First-principles data

formula  symmetry  theory  net moment [μB/atom]
TlCaYSe$_{3}$  Imm2  r2SCAN+rVV10  0.00